| formula | symmetry | case | theory | remark | energy of substitution [eV] |
|---|---|---|---|---|---|
| cubic Laves phase TiCo2 | - | Ti-site Mg, 1 out of 8 | TPSS | doubtful: it includes the strain energy of another functional's geometry | 1.14 |
| Sr3Cd2P4 | C2/m | Ge substituting for P (8-fold site), 1 in 16 | DFT (r2SCAN) | - | 1.14 |
| K2PdF6 | P-3m1 | Ni substituting for Pd, 1 in 6 | hybrid DFT (HSE06) | - | -1.21 |
| rock salt tin selenide | #225 | Sn-site Rh, 1 out of 27 | AM05 | doubtful: it includes the strain energy of another functional's geometry | 2.27 |
| Co2HfSi2 | I4/mmm | Pt substituting for Co, 1 in 10 | hybrid DFT (HSE06) | - | -0.65 |
| orthorhombic AgCu2PS4 | #31 | Ag-site Ni, 1 out of 4 | DFT (PBEsol) | - | 0.24 |
| BaNi4O8 | R-3m | Be substituting for O (site 1 of 2), 1 in 16 | DFT (r2SCAN) | doubtful: a label or description may not fit the structure that was computed | -1.05 |
| FeSi-type ruthenium monosilicide | - | Si-site Mo, 1 out of 16 | DFT (r2SCAN) | - | 2.28 |
| tetragonal ordered Ta0.75Nb0.25Mo | #123 | Nb-site vanadium, 1 out of 4 | PET-OMat-S (machine-learned potential) | - | 0.27 |
| rhombohedral Ba8Pd3P | #166 | P-site Se, 1 out of 4 | hybrid DFT (HSE06) | - | -1.52 |
| tetragonal CrNi6Sb | #123 | Ni-site Fe (next to 2 Cr, 8 Ni and 2 Sb), 1 out of 24 | DFT (r2SCAN) | - | 0.50 |
| rhombohedral Sr3V2O8 (strontium orthovanadate) | #166 | Sr-site Rh (10-fold site), 1 out of 6 | hybrid DFT (HSE06) | - | 7.94 |
| tetragonal CdSiP2 (cadmium silicon phosphide) | #122 | Si-site Ga, 1 out of 8 | PET-OMat-S (machine-learned potential) | - | 0.02 |
| tetragonal ordered TaW0.8Mo0.2 | #123 | Ta-site Zr (site 3 of 3), 1 out of 20 | MACE-MPA-0 (machine-learned potential) | - | 0.77 |
| TiTe | Pnma | Br substituting for Te, 1 in 16 | DFT (PBEsol) | - | 0.36 |
| Ca2ZnTeO6 | R3 | In substituting for Ca (site 1 of 2), 1 in 6 | DFT (r2SCAN) | doubtful: it includes the strain energy of another functional's geometry | 4.85 |
| tetragonal HfCuAl5 | #123 | Cu-site Zn, 1 out of 4 | r2SCAN+rVV10 | - | 1.13 |
| Mg5PdIn | P4/mmm | Ag substituting for In, 1 in 4 | r2SCAN+SOC | doubtful: it includes the strain energy of another functional's geometry | 0.41 |
| ilmenite-type ZnGeO3 | R-3 | Si substituting for Zn, 1 in 8 | PET-MAD-S 1.6 (machine-learned potential) | - | 1.14 |
| tetragonal ZrPdIn5 | #123 | Pd-site Cu, 1 out of 4 | PET-OMat-S (machine-learned potential) | - | 1.37 |
| hexagonal CrSnO2 | #194 | Sn-site Sb, 1 out of 8 | rev-vdW-DF2 | doubtful: it includes the strain energy of another functional's geometry | 0.47 |
| fcc copper | - | Sb substitutional, 1 out of 27 | mBEEF | doubtful: it includes the strain energy of another functional's geometry | 0.38 |
| hexagonal delafossite YCuO2 | - | Cu-site Na, 1 out of 8 | hybrid DFT (HSE06) | doubtful: it includes the strain energy of another functional's geometry | -0.84 |
| monoclinic ordered Sn0.1875Si0.3125Ge0.5 | #6 | Si-site Ga (site 3 of 5), 1 out of 10 | hybrid DFT (HSE06) | doubtful: it includes the strain energy of another functional's geometry | -0.04 |
| monoclinic ordered MgSnP1.5As0.5 | #5 | Mg-site In, 1 out of 12 | r2SCAN+rVV10 | doubtful | 1.55 |
| Sc4InAlN6 | P3m1 | P substituting for N (site 1 of 6), 1 in 24 | DFT (PBEsol) | - | 3.72 |
| trigonal Sc2HfRu3 | #164 | Ru-site Ni (next to 1 Hf and 7 Sc), 1 out of 18 | DFT (r2SCAN) | - | -0.10 |
| monoclinic In3GaAl2As6 | #6 | Al-site Ge (site 2 of 2), 1 out of 4 | PBEsol+D3 | doubtful: it includes the strain energy of another functional's geometry | 1.33 |
| tetragonal ScPd2Cu | #123 | Cu-site Co, 1 out of 8 | SevenNet-l3i5 (machine-learned potential) | - | 0.64 |
| triclinic Sn2Si5 | #1 | Si-site P (site 7 of 10), 1 out of 20 | DFT-LDA | doubtful: it includes the strain energy of another functional's geometry | 0.29 |
| YPdAs | P31m | Ge substituting for As (next to 3 Pd and 6 Y), 1 in 9 | r2SCAN+D3(BJ) | doubtful | 0.88 |
| cubic Ta3Al2C | #213 | C-site Ge, 1 out of 4 | SCAN | doubtful: it includes the strain energy of another functional's geometry | 3.08 |